{"compound": "YAg4", "space_group": "I4/m", "method": "r²SCAN", "volume [Å³/atom]": 19.3}